Calculated properties

| compound | space group | case | theory | remark | result |
|---|---|---|---|---|---|
| radium | - | (110)-cut slab, t ≈ 11 Å, outermost Ra atoms replaced with Ba | rev-vdW-DF2 | - | mean density of states in a window of roughly ±0.2 eV centred on EF 1.188 states/eV per atom |
| triiron silicide | Fm-3m, no. 225 | (110) face, 3.9 Å slab | BLYP | - | mean density of states in a window of roughly ±0.2 eV centred on EF 1.080 states/eV per atom; spin polarization near the Fermi level -48.60 %; max. atomic spin moment ms 2.653 Bohr magnetons |
| molybdenum diphosphide | Cmc2_1, no. 36 | (010) face, 16.7 Å slab | DFT-PBEsol | - | mean density of states in a window of roughly ±0.2 eV centred on EF 0.241 states/eV per atom |
| Hf3C2N | I4/mmm, no. 139 | (001) face, 13.7 Å slab | WC | - | mean density of states in a window of roughly ±0.2 eV centred on EF 0.163 states/eV per atom |
| Fe3Ni2 | C2/m, no. 12 | (100) face, 17.4 Å slab | DFT-PBE | - | mean density of states in a window of roughly ±0.2 eV centred on EF 1.030 states/eV per atom; spin polarization near the Fermi level -69.07 %; max. atomic spin moment ms 2.710 Bohr magnetons |
| RuWO5 | Amm2, no. 38 | - | DFT-PBEsol | - | mean density of states in a window of roughly ±0.2 eV centred on EF 0.245 states/eV per atom; isotropic shear modulus μ (Hill approximation) 92.04 GPa; Hill Young's modulus EH 242.1 GPa; Poisson's ratio νH in the Hill approximation 0.315; polycrystalline longitudinal elastic wave velocity vl 7.103 km/s; speed of sound (shear waves, polycrystal) 3.689 km/s |
| B27-titanium monoboride | - | - | PW91 | - | mean density of states in a window of roughly ±0.2 eV centred on EF 0.503 states/eV per atom |
| TiVO4 | Cmmm, no. 65 | (010) face, 9.7 Å slab | DFT-r2SCAN | - | mean density of states in a window of roughly ±0.2 eV centred on EF 0.266 states/eV per atom; spin polarization near the Fermi level 100 %; max. atomic spin moment ms 1.108 Bohr magnetons |
| L12 AuCu3 | - | (111) face, 6.5 Å slab | DFT-PBEsol | doubtful: the k-mesh, or the interpolation on it, may be too coarse | mean density of states in a window of roughly ±0.2 eV centred on EF 0.506 states/eV per atom |
| NbMo2 | P-3m1, no. 164 | (0001) face, 11.2 Å slab | DFT-PBE | - | mean density of states in a window of roughly ±0.2 eV centred on EF 0.906 states/eV per atom |
| CrB-type zirconium monosilicide | - | - | DFT-PBE | - | mean density of states in a window of roughly ±0.2 eV centred on EF 0.274 states/eV per atom |
| FeCoNi2 | Pmm2, no. 25 | (110) face, 8.1 Å slab | DFT-r2SCAN | - | mean density of states in a window of roughly ±0.2 eV centred on EF 0.882 states/eV per atom; spin polarization near the Fermi level -67.61 %; max. atomic spin moment ms 3.124 Bohr magnetons |